{"compound": "BaCoSe2O8", "space_group": "R-3", "method": "r2SCAN", "lattice parameter a [Å]": 5.033, "c-axis length [Å]": 22.45}
{"compound": "rock-salt TiC", "system": "palladium substituting for titanium (Pd_Ti), 1-in-16 replacement", "method": "MACE-MPA-0 (machine-learned potential)", "ΔE_sub [eV]": 4.86}
{"compound": "Hf2Co6B", "space_group": "Fm-3m", "method": "PBEsol+SOC", "total magnetic moment per atom [μB per atom]": 0.26}
{"compound": "HfNAt", "system": "nanosheet", "method": "LDA", "theoretical largest spacing between adjacent energy levels near the Fermi level [eV]": 1.029, "theoretical gap between the highest occupied and lowest unoccupied levels [eV]": 1.029}
{"compound": "MnFe3Ni", "space_group": "R3m", "method": "HSE06", "density of states within about 0.2 eV of the Fermi energy [states/eV per atom]": 0.428, "spin polarization near E_F [%]": -53.23, "maximum local spin moment [Bohr magnetons]": 3.470}
{"compound": "Pt3Si", "space_group": "C2/m", "system": "gold substituting for silicon (Au_Si), 1-in-8 replacement", "method": "r2SCAN", "density of states within about 0.4 eV of the Fermi energy [states/eV per atom]": 0.451}
{"compound": "La8Te11S", "space_group": "C2", "method": "PBEsol", "theoretical E_gap [eV]": 0.99}
{"compound": "UBi2", "space_group": "P4/nmm", "system": "(100)-oriented surface, 11.0 Å thick layer", "method": "PBEsol", "remark": "not the ground state", "work function [eV]": 3.93}
{"compound": "GaAl4AsSb4", "space_group": "R3m", "method": "PBEsol", "theoretical gap between the highest occupied and lowest unoccupied levels [eV]": 0.000}
{"compound": "CaIn2Ir4Sn4", "system": "(001)-oriented film, ≈14-Å-thick layer with the outermost Sn substituted by Ga, indices in the ordered crystal's lattice basis", "method": "HSE12", "work function [eV]": 4.40}
{"compound": "CaPbSn2Te4", "space_group": "Imma", "method": "MACE-MPA-0 (machine-learned potential)", "ΔE_f [eV/atom]": -0.66}
{"compound": "ScW", "space_group": "P4/nmm", "system": "(001) surface, 7.5 Å film", "method": "r2SCAN", "density of states within about 0.2 eV of the Fermi energy [states/eV per atom]": 0.778}